DFT results

formula; system; functional; remark; base-10 logarithm of the rate constant (s⁻¹) at 100 °C, with the adsorbed state as the initial state; base-10 logarithm of the rate constant (s⁻¹) at 200 °C, with the adsorbed state as the initial state; base-10 logarithm of the rate constant (s⁻¹) at 300 °C, with the adsorbed state as the initial state; base-10 logarithm of the rate constant (s⁻¹) at 400 °C, with the adsorbed state as the initial state
hydroxylated (101) surface of α-cristobalite SiO2, 4.9 OH nm⁻², all single silanols; "reaction O-Co(iPr-amd)* + N2H4 → O-Co(NHNH2)* + HiPr-amd (co-reactant's ligand exchange; following O-H* + Co(iPr-amd)2 → O-Co(iPr-amd)* + HiPr-amd; the grafted Co is bonded to one O and one OH of the surface; iPr-amd = N,N'-diisopropylacetamidinato), 1.63 nm² slab cell"; transition-state theory on r2SCAN+rVV10; "this method missed its lab check on barriers; the products lie above the transition state; the reference surface isn't in its lowest form; the reference surface relaxed to a lower form"; 9.1; 9.8; 10.3; 10.7